Computed values

| compound | space group | case | functional | remark | result |
|---|---|---|---|---|---|
| ordered Zn$_{0.5}$Cd$_{0.5}$P$_2$ | No. 7 | - | DFT (r2SCAN) | without LO-TO splitting | top zone-centre optical mode 468 cm^-1 |
| ScPtAu | No. 107 | - | TM | - | mean atomic volume 17.4 Å^3/atom |
| ZrOTe | No. 129 | - | HISS+SOC | - | mean atomic volume 20.3 Å^3/atom |
| In2GaSbAs2 | Imm2 | - | evGW0@r²SCAN | - | calculated bandgap 0.54 eV |
| BaSr2Mn2O8 | R3m | - | r²SCAN+rVV10 | doubtful | direction-averaged hole mass m$_h$ (harmonic mean) 2.557 m_0 |
| In$_2$N | No. 166 | - | DFT-LDA | - | calculated bandgap 0.00 eV |
| SnPbBe2SeTe3 | Pm | - | r²SCAN+rVV10 | - | ΔH$_f$ -0.34 eV atom⁻¹ |
| Y$_2$InP | No. 12 | - | hybrid DFT (HSE06) | - | mean atomic volume 26.3 Å^3/atom |
| BeHg$_2$STe$_2$ | No. 156 | - | PET-OMat-S (machine-learned potential) | - | lowest optical phonon frequency at Γ (imaginary shown as negative) -130.4 cm^-1 |
| Sc$_2$InBN$_4$ | No. 6 | - | MS2 | - | direction-averaged hole mass m$_h$ (harmonic mean) 0.698 m_0 |
| Pd4S3O | I-42m | - | DFT (PBEsol) | - | longitudinal wave velocity of the polycrystalline aggregate 4.763 km s⁻¹; polycrystalline shear wave velocity 1.791 km s⁻¹; θ$_D$ from elastic constants 237.2 K |
| Ga4AlP4Sb | Imm2 | - | TASK | doubtful | conduction-band effective mass 0.30 m_0 |
| 2H delafossite YCuO$_2$ | - | +1.6% equibiaxial strain in (10-10) | WC | - | mean atomic volume 15.4 Å^3/atom |
| CSi2 | I-4m2 | - | DFT (PBEsol) | without LO-TO splitting | top zone-centre optical mode 732 cm^-1 |
| La$_2$InSi | No. 123 | - | DFT (r2SCAN) | - | ΔH$_f$ -0.62 eV atom⁻¹ |
| K$_2$Li$_2$SnTe$_4$ | No. 21 | - | DFT (r2SCAN) | - | mean atomic volume 35.2 Å^3/atom |